Calculated properties

Compound & Case & Method & RPA adsorption energy of H [eV] \\
\hline
CrB-type TaB & (111) surface plane, sites: 1 & RPA, on RPBE's structures & -0.54 \\